First-principles data

[r2SCAN on HSE06 geometries] cubic Y2O3, defect pair of a germanium-on-yttrium substitution and a zirconium-on-yttrium substitution (Ge_{Y}–Zr_{Y}), charge +1, spin 1/2, on the Y site with 6 O at a mean 2.28 Å and the Y site with 6 O at a mean 2.28 Å, about C1 symmetry, nucleus: O with 1 Zr at 2.00 Å and 2 Y at 2.21 to 2.30 Å, 3.04 Å from the atom with the most spin (remark: this charge is never the stable one; the sign means little, as η is near 1): oxygen-17 quadrupole coupling constant (QCC) = -1.10 MHz
[r2SCAN on HSE06 geometries] sapphire (Al2O3), defect pair of a calcium-on-aluminum substitution and a chlorine-on-oxygen substitution (Ca_{Al}–Cl_{O}), charge +1, spin 1/2, about C1 symmetry, nucleus: O with 3 Al at 1.85 to 1.94 Å, 1 Ca at 2.09 Å and 1 O at 2.09 Å, 2.09 Å from the atom with the most spin: oxygen-17 quadrupole coupling constant (QCC) = -5.52 MHz, Voronoi atomic spin population ρ = 0.386 electrons
[r2SCAN on HSE06 geometries] antiferrodistortive SrTiO3, osmium-on-titanium substitution (Os_{Ti}), charge +2, spin 1, about C1 symmetry, nucleus: O with 1 Os at 1.96 Å, 1 Ti at 1.98 Å and 2 Sr at 2.74 to 2.75 Å, 1.96 Å from the atom with the most spin (remark: some of the distortion may be the host's own): oxygen-17 quadrupole coupling constant (QCC) = -4.10 MHz, Voronoi atomic spin population ρ = 0.117 electrons
[r2SCAN on HSE06 geometries] monoclinic HfO2 [P21/c], defect pair of an indium-on-hafnium substitution and a zirconium-on-hafnium substitution (In_{Hf}–Zr_{Hf}), charge +1, spin 1, about C1 symmetry, nucleus: O with 2 Hf at 2.07 to 2.11 Å and 1 O at 2.32 Å, 2.98 Å from the atom with the most spin: oxygen-17 quadrupole coupling constant (QCC) = -10.0 MHz, Voronoi atomic spin population ρ = 0.566 electrons
[r2SCAN on HSE06 geometries] beta-Ga2O3 [C2/m], defect pair of a carbon-on-oxygen substitution and a carbon-on-oxygen substitution (C_{O}–C_{O}), charge +1, spin 1/2, on the O site with 3 Ga at a mean 1.91 Å and the O site with 3 Ga at a mean 1.91 Å, about Ci symmetry, nucleus: O with 4 Ga at 1.90 to 2.11 Å, 3.18 Å from the atom with the most spin, mean of 2 alike: oxygen-17 quadrupole coupling constant (QCC) = -2.54 MHz, Voronoi atomic spin population ρ = 0.016 electrons
[PBEsol on HSE06 geometries] HfZrO4 [Pc], defect pair of an yttrium-on-zirconium substitution and a hydrogen interstitial (Y_{Zr}–H_{i}), polar orthorhombic phase, Hf and Zr in alternate (001) planes, charge -1, spin 1/2, about C1 symmetry, nucleus: O with 2 Hf at 2.13 to 2.28 Å and 2 Zr at 2.14 to 2.21 Å, 2.21 Å from the atom with the most spin (remark: this charge is never the stable one; the sign means little, as η is near 1): oxygen-17 quadrupole coupling constant (QCC) = 1.11 MHz
[DD-PBE0 on HSE06 geometries] hafnon (HfSiO4), defect pair of a phosphorus-on-silicon substitution and a hafnium monovacancy (P_{Si}–V_{Hf}), charge 0, spin 1/2, about C1 symmetry, nucleus: O with 1 Si at 1.63 Å and 2 Hf at 2.10 to 2.33 Å, 2.76 Å from the atom with the most spin (remark: this charge is never the stable one; the sign means little, as η is near 1): oxygen-17 quadrupole coupling constant (QCC) = 2.89 MHz
[DD-PBE0 on HSE06 geometries] rutile TiO2 [P42/mnm], Ga on Ti's site next to interstitial H, charge -1, spin 1/2, about C1 symmetry, nucleus: O with 3 Ti at 1.87 to 2.04 Å, 2.04 Å from the atom with the most spin (remark: the sign means little, as η is near 1): oxygen-17 quadrupole coupling constant (QCC) = 1.20 MHz